DFT results

formula, case, theory, average bond length of Al [Å], average bond length of Hf [Å]
monoclinic (P21/c) Hf0.5Zr0.5O2 with Al on 6.25% of the cation sites and Ta on 6.25% of the cation sites, "clamped to the polar phase's (001) plane at +2% biaxial strain, in its own lowest orientation, one quasi-random Hf14Zr14Al2Ta2O64 cell", r2SCAN+rVV10, 1.942, 2.122